With r²SCAN, we obtain for an O atom (bonded to 4 In and 1 Zn; to 4 In without the defect; 2.81 Å from the defect) at an O vacancy holding one H (charge -1; as H on metal; the missing O was bonded to 1 In and 2 Zn; nearest metals Zn at 1.9 Å, In at 2.4 Å, Zn at 2.8 Å, Ga at 3.2 Å and Ga at 3.4 Å) in InGaZnO<sub>4</sub> (amorphous, low density, 5.24 g/cm³) (remark: such values missed their lab check; a learned potential made the glass; metals trap two of the electrons, and in HSE06 such forms are almost never as stable as charge +1) a ¹⁷O C_Q of 1.18 MHz and an EFG tensor asymmetry of 0.34.